{"compound": "Ge6Se7S5", "space_group": "#1", "method": "r2SCAN meta-GGA", "remark": "doubtful: it includes the strain energy of another functional's geometry", "mixing enthalpy with respect to Fdd2 GeSe2 and Fdd2 GeS2 [meV/atom]": 2.163}